Simulation summary

## Na3AgCu4O8 (C2/m)
r²SCAN+U results
modulus of rigidity (G): 30 GPa
Young's modulus E: 79 GPa

## Mo2Si2O7 (P21/c)
r²SCAN+U results
modulus of rigidity (G): 77 GPa
Young's modulus E: 199 GPa

## MgGeSe3 (C2/m)
r2SCAN meta-GGA results
modulus of rigidity (G): 22 GPa
Young's modulus E: 56 GPa

## Sr2Tl (P-62m)
r2SCAN meta-GGA results
modulus of rigidity (G): 12 GPa
Young's modulus E: 31 GPa

## MgAl3Si6 (Pmma)
r2SCAN meta-GGA results
modulus of rigidity (G): 53 GPa
Young's modulus E: 132 GPa

## Na2NiO2 (Immm)
r²SCAN+U results
modulus of rigidity (G): 28 GPa
Young's modulus E: 75 GPa

## CrV2O4 (Imma)
r²SCAN+U results
modulus of rigidity (G): 63 GPa
Young's modulus E: 170 GPa

## HBO2 (C2)
r2SCAN meta-GGA results
modulus of rigidity (G): 67 GPa
Young's modulus E: 154 GPa

## PdPbBi (I4mm)
r2SCAN meta-GGA results
modulus of rigidity (G): 15 GPa
Young's modulus E: 40 GPa

## ordered Dy5Se5.5S1.5 (P2/m)
r²SCAN+rVV10 results
modulus of rigidity (G): 38 GPa
Young's modulus E: 97 GPa

## Sc4MgTiOs4 (P4/m)
GGA-PBEsol results
modulus of rigidity (G): 63 GPa
Young's modulus E: 165 GPa

## ε-CoSi
r2SCAN meta-GGA results
modulus of rigidity (G): 132 GPa
Young's modulus E: 337 GPa

## TaNiPt2 (I4/mmm)
r2SCAN meta-GGA results
modulus of rigidity (G): 120 GPa
Young's modulus E: 314 GPa

## Mo4RuAl6B4 (Immm)
r2SCAN meta-GGA results
modulus of rigidity (G): 149 GPa
Young's modulus E: 362 GPa

## YSbO4 (C2/c)
r2SCAN meta-GGA results
modulus of rigidity (G): 81 GPa
Young's modulus E: 207 GPa

## Bi2CuI7 (P1)
r²SCAN+rVV10 results
modulus of rigidity (G): 10 GPa
Young's modulus E: 26 GPa